a-InGaZnO (In:Ga:Zn = 1:4:1), Ga atom (bonded to 4 O and 1 H; to 5 O without the defect; 1.82 Å from the defect) at an O vacancy holding one H (charge +1; as H on metal; the missing O was bonded to 3 Ga and 1 Zn; nearest metals Ga at 1.8 Å, Ga at 2.0 Å, Ga at 2.4 Å, Zn at 2.6 Å and Ga at 3.6 Å) / LAK on r²SCAN geometries (remark: such values missed their lab check; a learned potential made the glass) / ⁷¹Ga NMR quadrupolar coupling parameter C_Q: 13.2 MHz
amorphous GaZnO_x (Ga/Zn = 2/1), Ga atom (bonded to 5 O; 3.61 Å from the defect) at an O vacancy (charge 0; the missing O was bonded to 3 Ga; nearest metals Ga at 1.4 Å, Ga at 1.5 Å, Ga at 2.8 Å, Ga at 3.4 Å and Ga at 3.6 Å) / LAK on r²SCAN geometries (remark: such values missed their lab check; a learned potential made the glass; includes a lasting rearrangement of the glass) / ⁷¹Ga NMR quadrupolar coupling parameter C_Q: -15.5 MHz
amorphous InGaO_x (In/Ga = 1/5), Ga atom (bonded to 5 O; 3.59 Å from the defect) at an O vacancy (charge 0; the missing O was bonded to 3 Ga; nearest metals Ga at 1.4 Å, Ga at 1.7 Å, Ga at 2.1 Å, Ga at 3.1 Å and Ga at 3.6 Å) / LAK on r²SCAN geometries (remark: such values missed their lab check; a learned potential made the glass) / ⁷¹Ga NMR quadrupolar coupling parameter C_Q: 22.6 MHz
amorphous InGaO_x (In/Ga = 1/2), Ga atom (bonded to 5 O; to 4 O without the defect; 3.86 Å from the defect) at an O vacancy holding one H (charge +1; as H on metal; the missing O was bonded to 3 Ga; nearest metals Ga at 1.7 Å, Ga at 1.9 Å, Ga at 2.2 Å, In at 3.2 Å and Ga at 3.7 Å) / LAK on r²SCAN geometries (remark: such values missed their lab check; a learned potential made the glass; includes a lasting rearrangement of the glass; the sign means little, as η is near 1) / ⁷¹Ga NMR quadrupolar coupling parameter C_Q: -18.5 MHz
amorphous GaZnO_x (Ga/Zn = 5/1), Ga atom (bonded to 4 O and 1 H; to 5 O without the defect; 2.08 Å from the defect) at an O vacancy holding two H (charge +2; as one H on metal and a hydroxyl; the missing O was bonded to 2 Ga and 1 Zn; nearest metals Ga at 1.8 Å, Ga at 2.1 Å, Zn at 2.5 Å, Ga at 2.9 Å and Ga at 3.1 Å) / LAK on r²SCAN geometries (remark: such values missed their lab check; a learned potential made the glass; the sign means little, as η is near 1) / ⁷¹Ga NMR quadrupolar coupling parameter C_Q: -18.3 MHz
a-Ga2O3, Ga atom (neighbours O at 1.88, 1.88, 2.04 and 2.05 Å; H at 1.55 Å; nearest metal Ga at 2.89 Å; 1.55 Å from the defect) at an O vacancy holding one H (charge -1; as H on metal; the missing O was bonded to 3 Ga; nearest metals Ga at 1.5 Å, Ga at 1.8 Å, Ga at 2.2 Å, Ga at 3.3 Å and Ga at 3.4 Å) / HSE06 on r²SCAN geometries (remark: such values missed their lab check; a learned potential made the glass; metals trap two of the electrons) / ⁷¹Ga NMR quadrupolar coupling parameter C_Q: -23.4 MHz / asymmetry η_Q of the quadrupole coupling tensor: 0.73